DFT results

At the r²SCAN level, SrIrGe (space group P2₁3) shows a first-neighbor distance r(Ir–Ge) of 2.38 Å and a first-neighbor distance r(Sr–Ir) of 3.11 Å.
At the r²SCAN level, Sr₃MoN₄ (space group Pmn2₁) shows an E_above_hull of 59 meV per atom, a cohesive energy (E_coh) of 4.84 eV/atom and a crystallographic density Dx of 4.47 g/cc.
At the r²SCAN+rVV10 level, Ag₂PtF₆ (space group R3̄) shows a pressure derivative of the band gap of -65.8 meV/GPa, a calculated change in band gap per unit volumetric strain of 2.40 eV, a calculated hydrostatic deformation potential of the lowest direct gap (dE/d ln V) of 1.89 eV and a K of 36.5 GPa.
According to r²SCAN, DyAgGe (space group P6̄2m) has a mean Bader charge on dysprosium atoms of 1.57 e, a mean Bader charge on silver atoms of -0.44 e and a mean Bader charge on germanium atoms of -1.13 e.